DFT results

ZrTi2N in Cmmm, (110) surface
functional: DFT (r2SCAN)
specific surface energy: 2.4 J/m^2